| compound | space group | system | theory | remark | result |
|---|---|---|---|---|---|
| interstitial hydrogen in amorphous indium tin oxide (In:Sn = 5:1) | - | N = 155 atoms, sample 1 | r²SCAN | a learned potential made the glass; not checked against measurements; the RPA puts such levels lower in energy | level depth EC − ε(+1/-1) with each charge at its own most stable site (charge -1 limited to the hydride form) -1.65 eV |
| Sb_B next to an adsorbed H atom in freestanding single-layer h-BN | - | - | r2SCAN+rVV10 | the conduction band edge is a weakly bound state; such values missed their lab check | donor level (+/0) below Ec 4.16 eV; acceptor level (0/-) below Ec 1.27 eV |
| interstitial O in amorphous InGaZnO4 of low density (4.75 g/cm³) | - | at a site where it rests at charge 0 as a peroxide ion, with O bonded to Ga at 1.90 Å, In at 2.28 Å, and O bonded to Zn at 2.15 Å, In at 2.25 Å, In at 2.26 Å | HSE06 (relaxed in HSE06) | a learned potential made the glass; not checked against measurements, and a related check on crystals missed; one site in one model; includes a lasting rearrangement of the glass; a lower form of another sort isn't counted | acceptor level (0/-) below Ec 0.84 eV; double acceptor level (-/2-) below Ec 1.85 eV; double acceptor level (-/2-) above Ev 0.78 eV |
| an O vacancy holding one H in amorphous In-Ga-Sn-Zn oxide (In:Ga:Sn:Zn = 2:1:1:2) | - | mean over sites | DD-PBE0 | a learned potential made the glass; not checked against measurements; some of its traps are shallow in r2SCAN, and may ionise in a larger cell; at some sites another trap is over 1 eV lower | transition level (+/-) below Ec -0.48 eV; Ec − E(+1/-1), both charge states taken after any downhill hop -0.53 eV |
| N on O's site in amorphous Ga-Zn oxide (Ga:Zn = 1:2) | - | at an O site originally bonded to Ga at 1.77 Å, Zn at 1.90 Å, Zn at 1.96 Å | DD-PBE0 | a learned potential made the glass; not checked against measurements, and a related check on crystals missed; a single hole may be bound too weakly; one site in one model | donor level (+/0) below Ec 1.47 eV; acceptor level (0/-) below Ec 1.24 eV; donor level (+/0) above Ev 2.51 eV; acceptor level (0/-) above Ev 2.75 eV |
| self-trapped holes (a peroxide at charge +2) in amorphous Ga-Zn oxide (Ga:Zn = 1:5) | - | on atoms within a few Å of an O site at the top of the valence band, originally bonded to Ga at 1.89 Å, Zn at 2.02 Å, Zn at 2.08 Å, Zn at 2.16 Å | HSE06 (relaxed in HSE06) | a learned potential made the glass; not checked against measurements, and a related check on crystals missed; one site in one model | transition level (2+/0) below Ec 1.52 eV; transition level (2+/0) above Ev 1.08 eV |
| interstitial oxygen in amorphous gallium zinc oxide (Ga:Zn = 1:1) | - | site adopting a peroxide structure at charge 0, where one O sits 1.92 and 1.93 Å from two Ga and the other 2.04 and 2.13 Å from two Zn | DD-PBE0 | a learned potential made the glass; not checked against measurements, and a related check on crystals missed; a single hole may be bound too weakly; one site in one model; may include the glass's own relaxation; includes a lasting rearrangement of the glass; a lower form of another sort isn't counted | double acceptor level (-/2-) below Ec 2.64 eV; double acceptor level (-/2-) above Ev 1.46 eV |
| chlorine incorporated in place of oxygen in an amorphous In-Zn-O network (In-to-Zn ratio of 1 to 3) | - | site average | HSE06 | a learned potential made the glass; not checked against measurements; some sites trap no further electrons; some of its traps are shallow in r2SCAN, and may ionise in a larger cell | transition level (+/-) below Ec -1.33 eV |
| H_i in a-In-Sn-Zn-O (In:Sn:Zn = 1:1:1) | - | N = 150 atoms, sample 1 | r²SCAN | a learned potential made the glass; not checked against measurements; the RPA puts such levels lower in energy | level depth EC − ε(+1/-1) with each charge at its own most stable site (charge -1 limited to the hydride form) -1.48 eV |
| interstitial O in amorphous In-Ga-Zn oxide (In:Ga:Zn = 10:1:1) | - | at a site where it rests at charge 0 as a peroxide ion, with O bonded to In at 2.12 Å, Ga at 2.15 Å, and O bonded to In at 2.17 Å, In at 2.18 Å | HSE06 (relaxed in HSE06) | a learned potential made the glass; not checked against measurements, and a related check on crystals missed; one site in one model; includes a lasting rearrangement of the glass; a lower form of another sort isn't counted | double acceptor level (-/2-) below Ec 1.08 eV; double acceptor level (-/2-) above Ev 1.04 eV |
| chlorine incorporated in place of oxygen in an amorphous In-Zn-O network (In-to-Zn ratio of 1 to 5) | - | at an O site with original Zn–O bond lengths of 1.94, 1.94, 2.03 and 2.14 Å | HISS | a learned potential made the glass; not checked against measurements; one site in one model; one of its charges may have a lower form; includes a lasting rearrangement of the glass | transition level (+/-) below Ec -1.09 eV |
| tetragonal barium titanium oxide | P4mm | Ta incorporated on the Ba sublattice | HSE06 | the perfect host is probably unstable at 0 K; spin-orbit coupling matters here, and is left out; less sure for a partly filled d or f shell; the host's gap is unsure | triple donor level (3+/2+) below Ec 0.27 eV |
| interstitial H in amorphous In-Ga-Mg oxide (In:Ga:Mg = 1:1:1) | - | 154-atom sample no. 5 | HISS | a learned potential made the glass; not checked against measurements | level depth EC − ε(+1/-1) with each charge at its own most stable site (charge -1 limited to the hydride form) -0.51 eV; trap depth below EC of the (+1/-1) level, with the energetically preferred site taken for each charge -0.22 eV |
| molecular O2 at an interstitial site in a-Ga-Zn-O (Ga:Zn atomic ratio 5:1) | - | mean over near-void sites | r²SCAN | a learned potential made the glass; not checked against measurements, and a related check on crystals missed | transition level (0/2-) below Ec 0.74 eV; acceptor level (0/-) below Ec 0.82 eV; double acceptor level (-/2-) below Ec 0.65 eV |
| self-trapped holes (a peroxide at charge +2) in amorphous Ga-Zn oxide (Ga:Zn = 2:1) | - | in a few-Å radius around an O site at the VB edge, original nearest neighbors Ga 1.82 Å, Zn 1.85 Å, Zn 1.91 Å | DD-PBE0 | a learned potential made the glass; not checked against measurements, and a related check on crystals missed; one site in one model | transition level (2+/0) below Ec 2.96 eV; transition level (2+/0) above Ev 1.54 eV |
| H_i in a-In-Sn-Zn-O (In:Sn:Zn = 3:1:2) | - | N = 145 atoms, sample 6 | HISS | a learned potential made the glass; not checked against measurements | level depth EC − ε(+1/-1) with each charge at its own most stable site (charge -1 limited to the hydride form) -0.77 eV; trap depth below EC of the (+1/-1) level, with the energetically preferred site taken for each charge -0.52 eV |
| O_i in a-In-Ga-Zn-O (In:Ga:Zn = 1:1:2) | - | where the defect of charge 0 is a peroxide species, first O coordinated to Ga at 1.89 and 1.97 Å, second to Zn at 2.10 Å and In at 2.14 Å | r²SCAN | a learned potential made the glass; not checked against measurements, and a related check on crystals missed; a single hole may be bound too weakly; one site in one model; includes a lasting rearrangement of the glass; a lower form of another sort isn't counted; the holes would rather be in the valence band | double acceptor level (-/2-) below Ec 1.41 eV; double acceptor level (-/2-) above Ev -0.01 eV |
| interstitial hydrogen in amorphous indium tin oxide (In:Sn = 9:1) | - | N = 153 atoms, sample 2 | r²SCAN | a learned potential made the glass; not checked against measurements; the RPA puts such levels lower in energy; the trap may ionise in a larger cell | trap depth below EC of the (+1/-1) level, with the energetically preferred site taken for each charge -1.28 eV |
| H_i in a-In-Ga-Sn-O (In:Ga:Sn = 4:1:1) | - | N = 155 atoms, sample 2 | HSE06 (relaxed in HSE06) | a learned potential made the glass; not checked against measurements; the RPA puts such levels lower in energy | level depth EC − ε(+1/-1) with each charge at its own most stable site (charge -1 limited to the hydride form) -1.07 eV; trap depth below EC of the (+1/-1) level, with the energetically preferred site taken for each charge -0.48 eV |